First-principles data

α-quartz SiO2(0001) with a geminal-silanol density of 9.7 nm⁻², plus 0.7 HF/nm², recoil ejection of SiF(OH) from the surface, kick along the outward normal to the group SiF(OH) as a whole, which has 2 Si-O bonds to the surface and whose Si lies 3.17 Å below the highest atom, 1.44 nm² cell at 0 K, one trajectory after a recoil of 18.82 eV by r2SCAN molecular dynamics (remark: may be off, as the trajectory didn't conserve energy well) => gain in potential energy (at 138.2 fs) 11.60 eV, gain in potential energy (at 175.55 fs) 12.84 eV, gain in potential energy (at 218.84 fs) 12.61 eV, gain in potential energy (at 251.13 fs) 12.71 eV, gain in potential energy (at 281.71 fs) 12.75 eV
fluorinated monoclinic HfO2(-111) surface (18.3 F/nm²), C atom (bonded to 2 H and 2 C) of intact adsorbed EtCOOH, coverage 0.76 per nm² by PBEsol ΔSCF on r2SCAN+rVV10 geometries (remark: its lab check passed, but had no case like this; the surface is metastable, as it has a lower form; a bond of the surface opens) => core-level C 1s binding energy (from the vacuum level of the adsorbate-free surface, calibrated to one measured line) 291.65 eV
diamond cubic Si (Fd-3m), As on Si's site next to Se on Si's site, charge 0, spin 1/2, about C3v symmetry, nucleus: Se with 3 Si at 2.41 Å, part of the defect, 2.41 Å from the atom with the most spin by r2SCAN on HSE06 geometries (remark: probably depends on the cell's size; the isotropic part lacks core polarization; in a test radical the isotropic part was over 25% off the all-electron value) => isotropic ⁷⁷Se hyperfine coupling a 913 MHz, axial ⁷⁷Se hyperfine coupling b (A∥ = a + 2b) 14.8 MHz
Ge(100)-(2×1), with one H on each dimer atom, reaction Ge-H* + GaMe3 → Ge-GaMe2* + CH4 (ligand exchange on a hydrogen-ended surface), 1.28 nm² cell by HSE06-D3(BJ)//r2SCAN+rVV10 (remark: not checked against measurements) => activation barrier (from the adsorbed state) 0.93 eV, transition-state energy (relative to the separated reactants) 0.29 eV, reverse barrier (from the adsorbed products) 1.72 eV, overall barrier (largest rise from any state to a later one, desorption included) 0.93 eV
otherwise clean Si0.5Ge0.5(001)-(2×1) coherently strained to Si (−2.0% strain), reaction GaCl2* → GaCl* + Cl* (decomposition of an adsorbed fragment; the group's Cl moves to a surface Ge atom that is two bonds from its site, and its Ga atom bonds to a surface Si atom that is two bonds from its site) at the two atoms of one dimer (Si-GaCl2 and Si-Cl), 2.36 nm² cell by RPBE//r2SCAN+rVV10 (remark: r2SCAN+rVV10 missed its lab check on barriers; may be too high, as neighbouring dimers tilt alike at a saddle; one random arrangement of the alloy; other bonds change too; the saddle may be that of another motion; the surface rearranged as it relaxed) => reverse barrier 0.55 eV
a-In-Ga-Mg-O (In:Ga:Mg = 1:1:1) containing an H_i defect by HSE06 (relaxed in HSE06) (remark: a learned potential made the glass; probably too shallow; leaves out levels buried in the valence band) => standard deviation over sites of the filled Kohn-Sham level of H (charge -1) 0.24 eV
nitrided SiO2 on the polar faces of 4H-SiC, C atom (bonded to 1 H at 1.09 Å and 3 Si at 1.99 to 2.02 Å; 2.9 Å from the defect's centre; 0.9 Å into the amorphous SiO2 from the interface at the Si face (0001) of 4H-SiC) at interstitial H (charge -1; 0.7 Å into the amorphous SiO2 from the interface at the Si face (0001) of 4H-SiC) in a stack by HSE06 ΔSCF (remark: atoms' shifts narrowly missed their lab check; one small model of the interface) => core-level C 1s binding-energy shift (relative to the same atom without the defect) -1.21 eV
bare Cu(111), band of the symmetric C-H stretch of CH3 bonded to Si (3 modes per cell) at the reacting site after the step SiMe3(NMe2) → SiMe3* + NMe2*, 0.9 nm² cell by r2SCAN+rVV10 (remark: not checked against measurements; the product may have lower forms) => infrared intensity (per cell, field normal to the surface) 27 km/mol
perovskite BaZrO3 with 1 Mg and 2 Nb both substituting for Zr per 8 formula units, lowest arrangement found, stress-free, space group P4/m, pseudocubic axes a ≤ b ≤ c by DFT-LDA (remark: the same calculation in PBEsol on the r2SCAN+rVV10 structure missed its lab check) => optical permittivity along a 4.99, optical permittivity along b 4.99, optical permittivity along c 5.03
zirconium disilicide (Cmcm), C49 structure, axes c < a < b, in shear on (100) along [001], other stresses relaxed by RPBE (remark: not checked against measurements; in r2SCAN an instability sets in before the peak) => engineering shear strain at the peak stress 24.5 %
rutile germania (P4_2/mnm), Ru_Ge center, charge 0, spin 1, about D2h symmetry, nucleus: Ru with 6 O at 1.95 Å, part of the defect and with the most spin by DD-PBE0 on HSE06 geometries => net spin on the atom (in its Voronoi cell) 1.502 electrons
iridium (Fm-3m), random substitution of iridium by titanium, 5.8 per 100 lattice sites by r2SCAN on PBEsol geometries => rough share of the projected density of states at the Fermi level (on Ir) 97 %, rough share of the projected density of states at the Fermi level (on Ti) 3 %
pristine (101) facet of anatase TiO2, surface O atom (bonded to O and 2 Ti; 1.8 Å below the adsorbate-free surface's top heavy atom; one of 2 alike) beside reacted XeF2 (split into Xe (with no bond to the surface) and 2 × F (on Ti)), coverage 0.86 per nm² by r2SCAN on r2SCAN+rVV10 geometries (remark: other products may be lower; less sure, as electrons probably drifted into a level that the hole pulls down) => Bader charge of O (with the core hole, counting its charge) -0.41 e
ordered ZnSe0.25S0.75 (P-43m), Ir_Zn center, an ordered alloy, in the growth that favours it most, with chemical potentials relative to the elements of 0 eV for Ir and -1.08 eV for Zn by r2SCAN with HSE06 band edges (remark: an unsure finite-size correction; not checked against measurements) => formation energy with Fermi level at valence band top (charge +3) 1.18 eV
alpha-Al2O3 (R-3c), Nb on Al's site, charge -1, spin 3/2, about C3 symmetry, nucleus: Al with 6 O at 1.79 to 2.01 Å, 3.24 Å from the atom with the most spin, mean of 3 alike by HSE06 hybrid DFT (remark: the isotropic part lacks core polarization) => principal ²⁷Al hyperfine value (smallest in size) 3.78 MHz, principal ²⁷Al hyperfine value (middle in size) 4.27 MHz, principal ²⁷Al hyperfine value (largest in size) 5.53 MHz
amorphous In-Ga-Zn oxide (In:Ga:Zn = 1:3:6), O atom (bonded to 1 Ga and 3 Zn at 1.88 to 2.10 Å), defect-free, quenched sample 7 by r2SCAN with semicore states (remark: such values missed their lab check; a learned potential made the glass; the sign means little, as η is near 1) => quadrupole coupling C_Q of ¹⁷O -1.86 MHz